Calculated properties

Calculations on AgCrO2 (space group C2/m) (+1.5% biaxial strain in the (010) plane) with SevenNet-l3i5 (machine-learned potential) (remark: doubtful) yield a strain energy of 4.518 meV atom⁻¹ and a mean in-plane stress σ_∥ (positive = tensile) of 3.804 GPa.
With GFN1-xTB (tight binding), we obtain for ordered Sn0.2Si0.1Ge0.7C (space group No. 5) a calculated VBM–CBM gap of 2.38 eV.
With PBE+D3(BJ), we obtain for ordered WSe1.5Te0.5 (space group No. 44) (biaxial ε_∥ = -1.5%, (010) plane) a cell volume per atom of 20.5 Å³ per atom.
Calculations on HfNbCN (space group No. 156) with DFT (PBE) yield a mass density of 10.73 g/cm3, a mean nearest-neighbour (NN) spacing of 2.239 angstrom, a lattice parameter a of 3.127 angstrom, a c-axis lattice parameter of 5.435 angstrom and an average distance from the Nb site to its 6 nearest neighbors of 2.239 angstrom.